First-principles data

## an isolated pair of neutral P and Xe atoms, lowest electronic state found, relative to the separate atoms
scalar-relativistic r²SCAN results
remark: not checked against measurements
interaction energy ΔE_int at 2 Å: 3.914 eV
interaction energy ΔE_int at 2.2 Å: 2.197 eV
interaction energy ΔE_int at 2.4 Å: 1.565 eV
interaction energy ΔE_int at 2.6 Å: 1.176 eV
interaction energy ΔE_int at 2.8 Å: 0.655 eV
interaction energy ΔE_int at 3 Å: 0.355 eV

## isolated neutral I–Cs atom pair, lowest potential curve found, separated-atom asymptote set to zero
scalar-relativistic MP2 results
remark: not checked against measurements
interaction energy ΔE_int at 2.4 Å: 0.508 eV
interaction energy ΔE_int at 2.6 Å: -1.706 eV
interaction energy ΔE_int at 2.8 Å: -2.880 eV

## an isolated pair of neutral Ne and Fe atoms, lowest electronic state found, relative to the separate atoms
scalar-relativistic MP2 results
remark: not checked against measurements
interaction energy ΔE_int at 0.45 Å: 719.4 eV
interaction energy ΔE_int at 0.5 Å: 514.3 eV
interaction energy ΔE_int at 0.6 Å: 282.8 eV
interaction energy ΔE_int at 0.7 Å: 169.7 eV
interaction energy ΔE_int at 0.8 Å: 107.7 eV
interaction energy ΔE_int at 0.9 Å: 69.29 eV

## isolated neutral Fe–Hg atom pair, lowest potential curve found, separated-atom asymptote set to zero
scalar-relativistic PBE0 results
remark: not checked against measurements
interaction energy ΔE_int at 0.8 Å: 446.7 eV
interaction energy ΔE_int at 0.9 Å: 272.2 eV
interaction energy ΔE_int at 1 Å: 172.7 eV
interaction energy ΔE_int at 1.1 Å: 112.1 eV
interaction energy ΔE_int at 1.2 Å: 73.99 eV
interaction energy ΔE_int at 1.3 Å: 49.63 eV

## isolated neutral B–Tl atom pair, lowest potential curve found, separated-atom asymptote set to zero
scalar-relativistic PBE0 results
remark: not checked against measurements
interaction energy ΔE_int at 0.2 Å: 6431.9 eV
interaction energy ΔE_int at 0.25 Å: 3988.7 eV
interaction energy ΔE_int at 0.3 Å: 2629.7 eV
interaction energy ΔE_int at 0.35 Å: 1789.4 eV
interaction energy ΔE_int at 0.4 Å: 1254.7 eV
interaction energy ΔE_int at 0.45 Å: 907.5 eV

## isolated neutral P–Mo atom pair, lowest potential curve found, separated-atom asymptote set to zero
scalar-relativistic CCSD(T) results
remark: not checked against measurements
interaction energy ΔE_int at 1.2 Å: 43.29 eV
interaction energy ΔE_int at 1.3 Å: 27.14 eV
interaction energy ΔE_int at 1.4 Å: 16.11 eV
interaction energy ΔE_int at 1.5 Å: 8.752 eV
interaction energy ΔE_int at 1.6 Å: 3.889 eV
interaction energy ΔE_int at 1.8 Å: -1.170 eV

## an isolated pair of neutral V and Os atoms, lowest electronic state found, relative to the separate atoms
scalar-relativistic ωB97M-V results
remark: not checked against measurements; lacks spin-orbit coupling, which matters here
interaction energy ΔE_int at 1.6 Å: 0.572 eV
interaction energy ΔE_int at 1.8 Å: -1.929 eV

## isolated neutral P–As atom pair, lowest potential curve found, separated-atom asymptote set to zero
scalar-relativistic r²SCAN results
remark: not checked against measurements
interaction energy ΔE_int at 0.2 Å: 9355.3 eV
interaction energy ΔE_int at 0.25 Å: 5826.8 eV
interaction energy ΔE_int at 0.3 Å: 3773.6 eV
interaction energy ΔE_int at 0.35 Å: 2552.5 eV
interaction energy ΔE_int at 0.4 Å: 1802.0 eV
interaction energy ΔE_int at 0.45 Å: 1321.5 eV

## isolated neutral Cl–Sc atom pair, lowest potential curve found, separated-atom asymptote set to zero
scalar-relativistic CCSD(T) results
remark: not checked against measurements
interaction energy ΔE_int at 1 Å: 79.70 eV
interaction energy ΔE_int at 1.1 Å: 53.14 eV
interaction energy ΔE_int at 1.2 Å: 35.64 eV
interaction energy ΔE_int at 1.3 Å: 22.79 eV
interaction energy ΔE_int at 1.4 Å: 13.91 eV
interaction energy ΔE_int at 1.5 Å: 7.662 eV

## isolated neutral I–Hf atom pair, lowest potential curve found, separated-atom asymptote set to zero
scalar-relativistic Hartree-Fock results
remark: not checked against measurements
interaction energy ΔE_int at 0.4 Å: 8298.3 eV
interaction energy ΔE_int at 0.45 Å: 5716.5 eV
interaction energy ΔE_int at 0.5 Å: 4068.2 eV
interaction energy ΔE_int at 0.6 Å: 2216.8 eV
interaction energy ΔE_int at 0.7 Å: 1270.2 eV
interaction energy ΔE_int at 0.8 Å: 753.9 eV

## isolated neutral Cu–As atom pair, lowest potential curve found, separated-atom asymptote set to zero
scalar-relativistic PBE0 results
remark: not checked against measurements
interaction energy ΔE_int at 0.6 Å: 833.5 eV
interaction energy ΔE_int at 0.7 Å: 481.5 eV
interaction energy ΔE_int at 0.8 Å: 286.4 eV
interaction energy ΔE_int at 0.9 Å: 167.2 eV
interaction energy ΔE_int at 1 Å: 98.55 eV
interaction energy ΔE_int at 1.1 Å: 59.54 eV

## isolated neutral Ti–In atom pair, lowest potential curve found, separated-atom asymptote set to zero
scalar-relativistic LDA results
remark: not checked against measurements
interaction energy ΔE_int at 1.2 Å: 64.56 eV
interaction energy ΔE_int at 1.3 Å: 42.83 eV
interaction energy ΔE_int at 1.4 Å: 28.37 eV
interaction energy ΔE_int at 1.5 Å: 18.74 eV
interaction energy ΔE_int at 1.6 Å: 12.09 eV
interaction energy ΔE_int at 1.8 Å: 4.462 eV

## isolated neutral Mo–Re atom pair, lowest potential curve found, separated-atom asymptote set to zero
scalar-relativistic ωB97M-V results
remark: not checked against measurements; lacks spin-orbit coupling, which matters here
interaction energy ΔE_int at 1.1 Å: 131.0 eV
interaction energy ΔE_int at 1.2 Å: 77.17 eV
interaction energy ΔE_int at 1.3 Å: 44.31 eV
interaction energy ΔE_int at 1.4 Å: 24.32 eV
interaction energy ΔE_int at 1.5 Å: 12.40 eV
interaction energy ΔE_int at 1.6 Å: 5.555 eV

## isolated neutral Tc–Pb atom pair, lowest potential curve found, separated-atom asymptote set to zero
scalar-relativistic CCSD(T) results
remark: not checked against measurements; lacks spin-orbit coupling, which matters here; less sure, as one determinant describes the pair poorly
interaction energy ΔE_int at 1.5 Å: 38.11 eV
interaction energy ΔE_int at 2 Å: 2.636 eV

## isolated neutral Ag–Cd atom pair, lowest potential curve found, separated-atom asymptote set to zero
scalar-relativistic ωB97M-V results
remark: not checked against measurements
interaction energy ΔE_int at 0.35 Å: 8727.3 eV
interaction energy ΔE_int at 0.4 Å: 6008.7 eV
interaction energy ΔE_int at 0.45 Å: 4332.4 eV
interaction energy ΔE_int at 0.5 Å: 3221.2 eV
interaction energy ΔE_int at 0.6 Å: 1839.2 eV
interaction energy ΔE_int at 0.7 Å: 1051.2 eV

## isolated neutral O–Pd atom pair, lowest potential curve found, separated-atom asymptote set to zero
scalar-relativistic Hartree-Fock results
remark: not checked against measurements
interaction energy ΔE_int at 1.1 Å: 27.37 eV
interaction energy ΔE_int at 1.2 Å: 16.26 eV
interaction energy ΔE_int at 1.3 Å: 9.332 eV
interaction energy ΔE_int at 1.4 Å: 5.203 eV
interaction energy ΔE_int at 1.5 Å: 2.751 eV
interaction energy ΔE_int at 1.6 Å: 1.164 eV